First-principles data

When ordered Mg$_{0.5}$Hg$_{0.5}$O (C2/c, monoclinic) (at 300 K) is calculated with r2SCAN meta-GGA, the lattice thermal conductivity κ$_L$ of an individual 100 nm crystallite along the a axis is 8.3 W/(m K), the lattice thermal conductivity along the b axis within a single 100 nm grain is 8.0 W/(m K) and the κ$_L$ along c in a single 100 nm grain is 10 W/(m K).
When CuVO(SeO$_3$)$_2$ (P2$_1$/c, monoclinic) is calculated with r²SCAN+rVV10, the √⟨u_a²⟩ of Se at 298 K is 0.087 angstrom, the r.m.s. amplitude of vibration of selenium parallel to the b axis at 298 K is 0.083 angstrom, the rms displacement of Se along c at 298 K is 0.083 angstrom, the √⟨u_a²⟩ of O at 298 K is 0.118 angstrom, the r.m.s. amplitude of vibration of oxygen parallel to the b axis at 298 K is 0.096 angstrom and the rms displacement of O along c at 298 K is 0.100 angstrom.
We ran r2SCAN meta-GGA on VS (Cmcm, orthorhombic) (at 600 K) and found that its median phonon mean free path for heat conduction is 21 nm, its median phonon group velocity (heat-carrying modes) is 3.6 km/s and its median phonon scattering time for heat-carrying modes is 5.3 ps.
We ran r²SCAN+U on ordered Mg$_{0.5}$Zn$_{0.5}$V$_2$O$_5$ (Amm2, orthorhombic) (at 300 K) and found that its cutoff frequency for 50% of the phonon heat transport in 100 nm grains is 90 cm-1 and its cutoff frequency for 90% of the phonon heat transport in 100 nm grains is 516 cm-1.